First-principles data

- monoclinic Ga2Te2S3 in C2/m, monoclinic: HSE06+D3(BJ) (remark: doubtful) hole mass (harmonic mean over directions) 0.223 m_e
- tetragonal Li8Al in I4/mmm, tetragonal: DFT (PBEsol) (remark: doubtful) density of states within about 0.2 eV of the Fermi level 0.404 states/eV per atom
- tetragonal CsMg4P2As in P4/mmm, tetragonal: SG4 calculated band gap 1.03 eV
- TaWS2Te2 in P3m1: DFT (r2SCAN) density of states within about 0.2 eV of the Fermi level 0.532 states/eV per atom
- rhombohedral Ba2AuAs in R3m, rhombohedral: PET-OMat-S (machine-learned potential) lowest optical phonon at the zone centre (negative if imaginary) 42.67 cm⁻¹
- monoclinic Li2YScSe4 in P2/m, monoclinic: r2SCAN+D3(BJ)-ATM hole mass (harmonic mean over directions) 0.617 m_e
- tetragonal Cu2SiO4 in I-42d, tetragonal, (001) biaxial strain, ε = -0.8%: WC density of states within about 0.4 eV of the Fermi level 0.811 states/eV per atom, spin polarisation near the Fermi level -24.26 %, largest spin moment on one atom 0.365 μB
- zinc selenide (ZnSe): AFQMC bulk modulus 63 GPa; vs measured: bulk modulus 61.8 GPa